Calculated properties

Crystal, Case, Theory, Remark, "Infrared intensity (per cell, summed over both in-plane directions) [km/mol]"
OH-terminated α-cristobalite SiO2(101) with 4.9 single Si-OH groups per nm², "band of the O-H stretch of OH bonded to Ga (one mode per cell) at the reacting site after the step Ga-O-H* + HfCl4 → Ga-O-HfCl3* + HCl (earlier: GaMe3 binds at O-H and loses Me as CH4, then H2O replaces the grafted group's Me with OH, releasing CH4 (twice)), lateral cell size 1.6 nm²", DFT (PBEsol), "not checked against measurements; another conformer than in r2SCAN+rVV10; the product may have lower forms; rough, from few k-points", 43